Crystal; Space group; Theory; Energy relative to the Pbam phase [meV/atom]
lead zirconate (PbZrO₃); Pnma; r²SCAN; 10.28